Formula; Symmetry; Case; Theory; Remark; Substitutional energy [eV]
La2RhSi3; P6/mmm; Ge substituting for Si, 1 in 12; N12; -; 0.2
SnGe₄S₂Te₃; #8; oxygen incorporated on the sulfur sublattice (3-fold site), 1/6 substitution; HSE06; doubtful: the cells may differ in a second way, such as a distortion that only some of them made, so their differences needn't come from the stated change; -1.6